{"formula": "m-ZrO2 (001) slab in vacuum (P21/c, 6 cation layers)", "case": "at -3% biaxial strain, bare", "xc": "one-shot HSE06 on r2SCAN+rVV10 orbitals and geometries", "remark": "this method missed its lab check; the k-mesh can miss a band edge", "ionisation energy (from the bulk band edge, mean of both faces) [eV]": 8.68}
{"formula": "m-HfO2 (111) slab in vacuum (P21/c, 5 cation layers)", "case": "with 4 × (O replaced by 2 F) on each face per 49 Å² cell", "xc": "one-shot HSE06 on r2SCAN+rVV10 orbitals and geometries", "remark": "this method missed its lab check; the k-mesh can miss a band edge", "ionisation energy (from the bulk band edge, mean of both faces) [eV]": 10.70}